palladium hafnium titanium oxide (PdHf24Ti7O64) (Cm)
functional: r2SCAN meta-GGA
mean atomic volume: 10.9 Å^3/atom